Simulation summary

Calculations on Si–O bond cleavage in the silicon oxynitride cluster model SiF₃-OSi(NH₂)₃ by HF₂⁻ in aqueous solution (3 additional explicit water molecules, 1 M etchant, associative mechanism) with ωB97M-V/C-PCM//B3LYP-D4 (remark: this method missed its lab check) yield a Gibbs energy of the seventh transition state relative to the separated reactants (Si-O breaks, 25 °C) of -4.1 kJ/mol and a Gibbs energy ΔG of the post-reactive complex relative to the reactants at infinite separation (25 °C) of -46.3 kJ/mol.